Simulation summary

Crystal, Case, Functional, Remark, Result
ZrO2 with the monoclinic P21/c structure and dual cation substitution by Sc (6.25%) and Nb (6.25%), "stress-free, one quasi-random Zr28Sc2Nb2O64 cell", r2SCAN, not checked against measurements, relative energy (polar Pca2_1 phase = 0) -50.1 meV per formula unit
β-Ga2O3, "nearest-neighbor Ti_Ga–V_Ga pair, charge 0, spin 1, on the Ga site with 4 O at a mean 1.84 Å and the Ga site with 4 O at a mean 1.84 Å, about C2h symmetry, nucleus: Ga with 4 O at 1.83 to 1.86 Å, 4.28 Å from the atom with the most spin, mean of 2 alike", PBEsol on HSE06 geometries, the isotropic part lacks core polarization, isotropic hf interaction constant a of ⁶⁹Ga -3.66 MHz; dipolar hyperfine coupling T(⁶⁹Ga) (A∥ = A_iso + 2T) 0.17 MHz
H-terminated Si(110), "reaction SnCl2(g) + H* → SnHCl2* (insertion in a surface bond) at a surface Si atom, 1.25 nm² cell", HSE06-D3(BJ)//r2SCAN+rVV10, not checked against measurements, energy change on reactant adsorption (adsorbed minus separated) -0.74 eV; final-state energy referenced to the separated reactants -0.66 eV
rs-GaN with 12.5% Ge and 4.17% charge-compensating vacancies on the cation sites, "stress-free, one quasi-random Ga40Ge6N48 cell", PBEsol, the same calculation in r2SCAN+rVV10 missed its lab check, energy above the wurtzite phase 728.3 meV per formula unit